Simulation summary

crystal; space group; case; method; remark; result
Zn3TeSe2; P3m1; -; r2SCAN+rVV10; -; net moment 0.00 μB/atom
CoK2P; Amm2; -; DFT-PBEsol; -; energy of formation -0.11 eV/atom
FeCuC; P-1; -; DFT-r2SCAN; -; energy of formation 0.08 eV/atom
In2PdSiSe6; P3_1; -; r2SCAN+rVV10; -; "density 5.21 g/cm³; energy above competing phases 91 meV/atom; cohesive energy 3.55 eV/atom"
FeGeVO5; C2/c; -; r2SCAN+U; -; "shear modulus 58 GPa; Young's modulus 155 GPa"
Al3Fe2; I4/mmm; -; DFT-r2SCAN; -; "largest atomic moment 1.23 μB; magnetisation 0.00 T; size of the spin polarisation at Fermi level 0.00 %; lead of parallel spins over the best other order -37.6 meV per magnetic atom"
TiMg3O5; C2/c; -; DFT-r2SCAN; -; "density 3.63 g/cm³; energy above competing phases 25 meV/atom; cohesive energy 5.77 eV/atom"
MoTiF8; P-3; -; r2SCAN+U+rVV10; the magnetic order is undecided; "largest atomic moment 0.98 μB; magnetisation 0.05 T; lead of parallel spins over the best other order -12 meV per magnetic atom"
Nb2Fe2YCa2NaO12(010); Cc; -; DFT-r2SCAN; -; surface energy 1.89 J/m2
In2FeTe4; Cm; -; r2SCAN+rVV10, by a search for non-collinear orders; -; net moment with spins free to turn 0.22 μB per formula unit
Hf3MnN3; P4/nmm; double counting: following, bands: pbesol, kelvin: 600; PBEsol+DMFT at 600 K; -; magnetic ions' share of the states at the poorer edge of the gap by DMFT, taken as 0 if there is no gap or a wide band sets it 0.00 %
V2RuO6; P2_1/c; -; r2SCAN+U; -; volume 9.9 Å³/atom